Computed values

With PBE, we obtain for Pt3PdSi4 [Pm, monoclinic] (+0.75% uniaxial strain along [100]) an electronic DOS in a window of about ±0.2 eV centered on the Fermi energy of 0.237 states/eV per atom.